{"compound": "Sb₄STe₅", "system": "S_Sb (q = 0) defect (site 3 of 4) in a sheet, 20-site supercell", "method": "BLYP", "remark": "doubtful", "work function [eV]": 4.66}
{"compound": "SrAgIn₂Sn", "space_group": "I4mm", "system": "(100) facet, 4.6 Å slab", "method": "BEEF-vdW", "work function [eV]": 4.13}
{"compound": "CoFe", "space_group": "Cmme", "system": "(010) facet, 4.0 Å slab", "method": "PBEsol", "work function [eV]": 4.97}
{"compound": "ZrPtSi2", "space_group": "Cmcm", "system": "(001) surface, 5.9 Å film", "method": "r²SCAN+SOC", "work function [eV]": 4.32}
{"compound": "Nb₂Te", "space_group": "C2/m", "system": "(001) facet, 9.5 Å slab", "method": "r2SCAN", "work function [eV]": 3.77}
{"compound": "YZr₂Ga", "space_group": "Cmcm", "system": "(110) facet, 4.2 Å slab", "method": "HSE12s", "work function [eV]": 2.90}
{"compound": "MgLaZn₂In", "space_group": "I4̄m2", "system": "(100) facet, 4.4 Å slab", "method": "HSE12+SOC", "work function [eV]": 3.43}
{"compound": "C14 MgIr₂", "system": "(101̄0) facet, 13.4 Å slab", "method": "optPBE-vdW", "work function [eV]": 4.40}
{"compound": "InVCGe", "space_group": "R3m", "system": "nanosheet, 2L", "method": "rev-vdW-DF2", "remark": "doubtful", "work function [eV]": 4.10}
{"compound": "Au₂ZnAl₂", "space_group": "Pmmn", "system": "(010) facet, 6.5 Å slab", "method": "HISS+SOC", "remark": "doubtful", "work function [eV]": 4.56}
{"compound": "Sc4InGeC2", "space_group": "P-6m2", "system": "(11-20) surface, 8.2 Å film", "method": "HSE06", "work function [eV]": 2.91}
{"compound": "Zr5Se4", "space_group": "I4/m", "system": "(110) surface, 14.6 Å film", "method": "HSE06", "work function [eV]": 3.45}
{"compound": "BaAuGe", "space_group": "P6̄m2", "system": "(112̄0) facet, 11.1 Å slab", "method": "r2SCAN", "work function [eV]": 3.23}
{"compound": "AuBi", "space_group": "Fm-3m", "system": "(110) surface, 18.6 Å film", "method": "HISS+SOC", "work function [eV]": 4.52}
{"compound": "Ir₂CoZn", "space_group": "P4mm", "system": "(110) facet, 5.7 Å slab", "method": "BEEF-vdW", "work function [eV]": 5.21}
{"compound": "PdAuSb₂", "space_group": "P3̄m1", "system": "(101̄0) facet, 7.4 Å slab", "method": "PBEsol", "work function [eV]": 4.75}